Calculated properties

r2SCAN gives praseodymium monosilicide (No. 62) a plasma frequency of 3.21 eV, a rms Fermi velocity of 3.88 ×10⁵ m/s, a resistivity times mean free path of 19.6 ×10⁻¹⁶ Ω m², a lowest plasma frequency of 2.49 eV, a highest plasma frequency of 4.26 eV and a resistivity times mean free path along best axis of 11.3 ×10⁻¹⁶ Ω m².

r2SCAN gives Sr2PdAgAl4 (Amm2) a plasma frequency of 4.35 eV, a rms Fermi velocity of 6.26 ×10⁵ m/s, a resistivity times mean free path of 17.4 ×10⁻¹⁶ Ω m², a lowest plasma frequency of 3.71 eV, a highest plasma frequency of 4.74 eV and a resistivity times mean free path along best axis of 15.6 ×10⁻¹⁶ Ω m².

r2SCAN gives Sc<sub>8</sub>C<sub>3</sub>NS<sub>4</sub> (No. 166) a plasma frequency of 3.15 eV, a rms Fermi velocity of 6.18 ×10⁵ m/s, a resistivity times mean free path of 30.9 ×10⁻¹⁶ Ω m², a lowest plasma frequency of 2.88 eV, a highest plasma frequency of 3.28 eV and a resistivity times mean free path along best axis of 29.1 ×10⁻¹⁶ Ω m².

r2SCAN predicts that MnPd<sub>8</sub>Ga<sub>2</sub> (No. 12) has a plasma frequency of 3.95 eV, a rms Fermi velocity of 4.67 ×10⁵ m/s, a resistivity times mean free path of 16.6 ×10⁻¹⁶ Ω m², a lowest plasma frequency of 3.70 eV, a highest plasma frequency of 4.34 eV and a resistivity times mean free path along best axis of 15.0 ×10⁻¹⁶ Ω m².

r2SCAN gives YSc<sub>2</sub>ZrS<sub>4</sub> (No. 10) a plasma frequency of 5.73 eV, a rms Fermi velocity of 6.68 ×10⁵ m/s, a resistivity times mean free path of 10.5 ×10⁻¹⁶ Ω m², a lowest plasma frequency of 5.31 eV, a highest plasma frequency of 6.18 eV and a resistivity times mean free path along best axis of 9.29 ×10⁻¹⁶ Ω m².

r2SCAN gives Sr<sub>5</sub>Ga<sub>2</sub>Sn<sub>5</sub> (No. 12) a plasma frequency of 2.63 eV, a rms Fermi velocity of 4.48 ×10⁵ m/s, a resistivity times mean free path of 35.6 ×10⁻¹⁶ Ω m², a lowest plasma frequency of 1.07 eV, a highest plasma frequency of 3.99 eV and a resistivity times mean free path along best axis of 17.3 ×10⁻¹⁶ Ω m².

r2SCAN predicts that Mg<sub>2</sub>NiPdAs<sub>2</sub> (No. 72) has a plasma frequency of 3.12 eV, a rms Fermi velocity of 4.15 ×10⁵ m/s, a resistivity times mean free path of 21.8 ×10⁻¹⁶ Ω m², a lowest plasma frequency of 2.51 eV, a highest plasma frequency of 3.50 eV and a resistivity times mean free path along best axis of 16.9 ×10⁻¹⁶ Ω m².

r2SCAN gives PaPdP2 (I4/mmm) a plasma frequency of 2.68 eV, a rms Fermi velocity of 4.04 ×10⁵ m/s, a resistivity times mean free path of 29.0 ×10⁻¹⁶ Ω m², a lowest plasma frequency of 0.92 eV, a highest plasma frequency of 3.22 eV and a resistivity times mean free path along best axis of 20.3 ×10⁻¹⁶ Ω m².